DFT results

Formula & Space group & Method & Result \\
\hline
Ir2VIn & P4/mmm & r²SCAN & Ir 5d partial density of states at the Fermi level per eV per Ir atom 0.33; V 3d partial density of states at the Fermi level per eV per V atom 0.80; In 5s partial density of states at the Fermi level per eV per In atom 0.021; In 5p partial density of states at the Fermi level per eV per In atom 0.12 \\
MnW$_2$VB$_4$ & No. 25 & r²SCAN & V 3d partial density of states at the Fermi level per eV per V atom 0.82; W 5d partial density of states at the Fermi level per eV per W atom 0.48; Mn 3d partial density of states at the Fermi level per eV per Mn atom 0.52; B 2p partial density of states at the Fermi level per eV per B atom 0.066 \\
Fe$_2$LaSi & No. 166 & r²SCAN & La 5d partial density of states at the Fermi level per eV per La atom 0.36; La 4f partial density of states at the Fermi level per eV per La atom 0.034; Fe 3d partial density of states at the Fermi level per eV per Fe atom 0.46; Si 3p partial density of states at the Fermi level per eV per Si atom 0.31 \\
MgPtZn & Amm2 & r²SCAN & Pt 5d partial density of states at the Fermi level per eV per Pt atom 0.14; Zn 3d partial density of states at the Fermi level per eV per Zn atom 0.006 \\
Ba2NiCuN & P4/mmm & r²SCAN & Ba 5d partial density of states at the Fermi level per eV per Ba atom 0.45; Ni 3d partial density of states at the Fermi level per eV per Ni atom 0.54; Cu 3d partial density of states at the Fermi level per eV per Cu atom 0.025; N 2p partial density of states at the Fermi level per eV per N atom 0.27 \\
Hf2Pt3 & I4/mmm & r²SCAN & Hf 5d partial density of states at the Fermi level per eV per Hf atom 0.48; Pt 5d partial density of states at the Fermi level per eV per Pt atom 0.16 \\
GaIn$_4$RhSc & No. 123 & r²SCAN & Sc 3d partial density of states at the Fermi level per eV per Sc atom 0.61; Rh 4d partial density of states at the Fermi level per eV per Rh atom 0.35; In 5s partial density of states at the Fermi level per eV per In atom 0.053; In 5p partial density of states at the Fermi level per eV per In atom 0.20; Ga 4s partial density of states at the Fermi level per eV per Ga atom 0.045; Ga 4p partial density of states at the Fermi level per eV per Ga atom 0.21 \\
Ru$_2$LaGeC & No. 63 & r²SCAN & La 5d partial density of states at the Fermi level per eV per La atom 0.45; La 4f partial density of states at the Fermi level per eV per La atom 0.054; Ru 4d partial density of states at the Fermi level per eV per Ru atom 0.76; Ge 4s partial density of states at the Fermi level per eV per Ge atom 0.029; Ge 4p partial density of states at the Fermi level per eV per Ge atom 0.23; C 2p partial density of states at the Fermi level per eV per C atom 0.14 \\
CoCrAs$_2$ & No. 164 & r²SCAN & Cr 3d partial density of states at the Fermi level per eV per Cr atom 0.43; Co 3d partial density of states at the Fermi level per eV per Co atom 0.51; As 4s partial density of states at the Fermi level per eV per As atom 0.031; As 4p partial density of states at the Fermi level per eV per As atom 0.25 \\
BiAg$_2$SbTe$_4$ & No. 10 & r2SCAN+rVV10 & Ag 4d partial density of states at the Fermi level per eV per Ag atom 0.035; Bi 6s partial density of states at the Fermi level per eV per Bi atom 0.016; Bi 6p partial density of states at the Fermi level per eV per Bi atom 0.062; Sb 5s partial density of states at the Fermi level per eV per Sb atom 0.059; Sb 5p partial density of states at the Fermi level per eV per Sb atom 0.12; Te 5s partial density of states at the Fermi level per eV per Te atom 0.005 \\
Ir$_2$Sr & No. 194 & r²SCAN & Sr 4d partial density of states at the Fermi level per eV per Sr atom 0.16; Ir 5d partial density of states at the Fermi level per eV per Ir atom 0.94 \\
MnCa$_3$N$_4$ & No. 31 & r²SCAN & Ca 3d partial density of states at the Fermi level per eV per Ca atom 0.089; Mn 3d partial density of states at the Fermi level per eV per Mn atom 1.11; N 2p partial density of states at the Fermi level per eV per N atom 0.28 \\